{"formula": "Ca3PbF8", "sg": "Pm-3m, cubic", "xc": "HSE06", "calculated band gap [eV]": 6.46}
{"formula": "BaTa2As2O11", "sg": "R-3m", "case": "-2.4% biaxial strain in the (11-20) plane", "xc": "CAM-B3LYP", "calculated band gap [eV]": 7.60}
{"formula": "vanadium monoxide (VO)", "sg": "P4/nmm, tetragonal", "xc": "optPBE-vdW", "calculated band gap [eV]": 0.00}
{"formula": "Na2AlH5", "sg": "P4/mmm, tetragonal", "xc": "r²SCANh", "calculated band gap [eV]": 3.03}
{"formula": "rhodium trifluoride (RhF3)", "sg": "R-3c, rhombohedral", "xc": "HSE06", "calculated band gap [eV]": 2.93}
{"formula": "NaGeAs", "sg": "R3m, rhombohedral", "xc": "HSEsol", "calculated band gap [eV]": 0.71}
{"formula": "LiIn2PS2", "sg": "I-4m2, tetragonal", "xc": "HSE12", "calculated band gap [eV]": 2.45}
{"formula": "LaScNi2", "sg": "Amm2, orthorhombic", "xc": "HSE06", "calculated band gap [eV]": 0.00}
{"formula": "WPt3In2", "sg": "P4/mmm", "case": "on the lattice of WNi3In2", "xc": "HSE06", "calculated band gap [eV]": 0.00}
{"formula": "ordered Mg0.2Cd0.8Se0.2Te0.8", "sg": "Imm2, orthorhombic", "case": "on the lattice of MgZn4SeTe4", "xc": "LDA", "calculated band gap [eV]": 1.08}
{"formula": "YPd7", "sg": "Fm-3m, cubic", "xc": "LDA", "calculated band gap [eV]": 0.00}
{"formula": "Si2C3", "sg": "I-4m2, tetragonal", "xc": "DD-RSH-CAM", "calculated band gap [eV]": 2.30}